With r2SCAN, we obtain for Sc8Ru2Zn (Imm2, orthorhombic) a C44 of 13.0 GPa, a C55 of 31.8 GPa and a C66 of 41.3 GPa.

With r2SCAN, we obtain for Nb5Ir (Cmmm, orthorhombic) a reflectivity at 450 nm of 58 %, a reflectivity at 550 nm of 68 %, a reflectivity at 633 nm of 70 % and a reflectivity at 650 nm of 70 %.

With r2SCAN, we obtain for NiRhPt (I4mm, tetragonal) an unsigned on-site spin magnetic moment (Ni, w/ SOC) of 1.03 μB, an unsigned on-site spin magnetic moment (Rh, w/ SOC) of 0.92 μB, an unsigned on-site spin magnetic moment (Pt, w/ SOC) of 0.32 μB and a net μ_spin (SOC) of 2.17 μB per formula unit.

With r2SCAN+rVV10, we obtain for C6H8N2 (P21/c, monoclinic) a C44 of 7.8 GPa, a C55 of 5.8 GPa, a C66 of 11.8 GPa, a C15 of -0.1 GPa, a C25 of -0.3 GPa and a C35 of -2.0 GPa.

With r2SCAN+rVV10, we obtain for C16H17NO4 (P21, monoclinic) a shortest H–N distance of 1.03 Å, a shortest H–O distance of 1.04 Å, a shortest C–H distance of 1.08 Å, a shortest C–O distance of 1.23 Å and a C–C nearest-neighbor distance of 1.39 Å.

With HSE06, we obtain for Tl3CaNi2F9 (P-3m1) a highest Ni on-site moment magnitude within atom-centered spheres of 1.76 μB.

With r2SCAN, we obtain for FeRhAs4 (P2/m) a shortest Fe–As distance of 2.34 Å and a shortest Rh–As distance of 2.47 Å.

With r2SCAN+U, we obtain for CaVMoO6 (Cc, monoclinic) a V quadrupolar coupling magnitude of 6.71 MHz, a highest zero-field quadrupole resonance frequency of the V nuclei of 1.43 MHz, a Vzz(Mo) of 12.6 ×10²¹ V/m², an EFG asymmetry parameter η at the Mo site of 0.54, a Mo quadrupolar coupling magnitude of 6.68 MHz and a highest zero-field quadrupole resonance frequency of the Mo nuclei of 1.91 MHz.

Calculations on SrMg3Ag9 (C2/m) with r2SCAN yield a C_abs/V of a small sphere in water (400–700 nm) of 19 μm²/μm³ and a C_abs/V of a small sphere in water (700–1350 nm) of 2.0 μm²/μm³.

With r2SCAN, we obtain for DyZn12 (I4/mmm, tetragonal) an imaginary part of the interband dielectric function at 0.5 eV of 59, an imaginary part of the interband dielectric function at 0.75 eV of 53, an imaginary part of the interband dielectric function at 1 eV of 45, an imaginary part of the interband dielectric function at 1.25 eV of 32, an imaginary part of the interband dielectric function at 1.5 eV of 30 and an imaginary part of the interband dielectric function at 2 eV of 35.

Calculations on CuCrTaS4 (Imma, orthorhombic) with r2SCAN yield a V/N of 17.7 A^3/atom.

With r2SCAN+U, we obtain for Ba2AgCo3F12 (C2/m, monoclinic) a net magnetic moment μ of 0.11 μ_B/atom.

With r2SCAN, we obtain for Sc3Au4Al7 (C2/m, monoclinic) an occupation n_3d per Sc atom of 1.9, an EF-referenced center of mass of the occupied Sc 3d partial DOS of -1.90 eV, an occupation n_5d per Au atom of 9.5, an EF-referenced center of mass of the occupied Au 5d partial DOS of -6.00 eV, an occupation n_3p per Al atom of 2.4 and an EF-referenced center of mass of the occupied Al 3p partial DOS of -3.73 eV.

Calculations on ZrCuIn (P63mc, hexagonal) with r2SCAN yield a reflectivity at 450 nm of 49 %, a reflectivity at 550 nm of 49 %, a reflectivity at 633 nm of 48 % and a reflectivity at 650 nm of 49 %.

With r2SCAN, we obtain for Cu3In (Pmmn) a plasma energy of 8.12 eV, a r.m.s. Fermi speed of 10.6 ×10⁵ m/s, a ρλ of 8.26 ×10⁻¹⁶ Ω m², a minimum plasma frequency of 7.62 eV, a largest principal plasma frequency of 8.68 eV and a ρ × λ (best axis) of 7.61 ×10⁻¹⁶ Ω m².

With r2SCAN+rVV10, we obtain for Pb4CdTe5 (I4/mmm) a V/N of 33.0 A^3/atom.